GGA-PBEsol run on SnS-type monolayer PbGeSe2 with Ge and Se in the upper half and Pb and Se in the lower half, in a form with the polar displacement along the diagonal, on its own relaxed lattice (remark: not checked against measurements) finished: energy relative to the polar form = 12.84 meV per 4-atom cell